Simulation summary

1. •Si≡Si3 defect near the HfO2/Si(001) interface, 0.7 Å into the Si from interface 2, the lower (001) face of Si against HfO2, total charge 0, reaction: Si-F + H2O → Si-OH + HF: HISS (remark: one path at one site in one model; an end point may not be fully relaxed; the path dips below its start; not checked against measurements) ΔEIS relative to a lone neutral passivated DB and H2O gas -0.60 eV